Calculated properties

beta-Li3TaO4, at 2.5 GPa / r²SCAN / distance from oxygen to the furthest atom in its first coordination sphere: 2.196 Å / volume change: -2.233 %
C6F8O4 in P-1, [100] axis strained uniaxially by -3% / HSE06+D3 / distance from oxygen to the furthest atom in its first coordination sphere: 1.383 Å
C2H8ClN5O in P-1, at 2 GPa / HSE06+D3 / distance from oxygen to the furthest atom in its first coordination sphere: 0.982 Å / volume change: -9.588 %
C6H14N4O4Te2 in P-1, at 1 GPa / r²SCAN+D3(BJ) / distance from oxygen to the furthest atom in its first coordination sphere: 1.444 Å / volume change: -9.200 %
NiVO4 in P2/c, at 1.5 GPa / r²SCAN / distance from oxygen to the furthest atom in its first coordination sphere: 2.012 Å / volume change: -0.716 %
La2CuO4 in Cmce, [010] axis strained uniaxially by +1.5% / r²SCAN / distance from oxygen to the furthest atom in its first coordination sphere: 2.728 Å / strain averaged over the two transverse directions: -0.490 %
Gd2S3-type Y2O3, [010] axis strained uniaxially by -1% / HSE / distance from oxygen to the furthest atom in its first coordination sphere: 2.711 Å / strain averaged over the two transverse directions: 0.260 %
C6H11Cl3O2 in P2_1/c, at 1 GPa / HSE06+D3 / distance from oxygen to the furthest atom in its first coordination sphere: 0.990 Å / volume change: -7.111 %
C5H10N2O6 in P2_1, at 2 GPa / r²SCAN+D3(BJ) / distance from oxygen to the furthest atom in its first coordination sphere: 1.265 Å / volume change: -8.913 %
C5H4N2O2 in P2_1/m, at 1 GPa / r²SCAN+D3(BJ) / distance from oxygen to the furthest atom in its first coordination sphere: 1.221 Å / volume change: -5.396 %
GeSiO4 in C2221, +1% biaxial strain in the (010) plane / GGA-PBEsol / distance from oxygen to the furthest atom in its first coordination sphere: 1.743 Å / perpendicular strain ε⊥ along the (010) normal: -0.258 %
orthorhombic tridymite (SiO2) in C222_1 / HSE / distance from oxygen to the furthest atom in its first coordination sphere: 1.610 Å
SrHfO3 in Cmcm, [100] axis strained uniaxially by -2% / HSE / distance from oxygen to the furthest atom in its first coordination sphere: 2.069 Å / strain averaged over the two transverse directions: 0.395 %
C10H6O6 in C2/c, at 1.5 GPa / r²SCAN+D3(BJ) / distance from oxygen to the furthest atom in its first coordination sphere: 1.365 Å / volume change: -7.844 %
y-Y2Si2O7, ε_biax = +2% in the (001) plane / r²SCAN / distance from oxygen to the furthest atom in its first coordination sphere: 1.679 Å / perpendicular strain ε⊥ along the (001) normal: -1.312 %
C10H6Br2N2O4 in P-1, at 2 GPa / HSE06+D3 / distance from oxygen to the furthest atom in its first coordination sphere: 1.224 Å / volume change: -12.53 %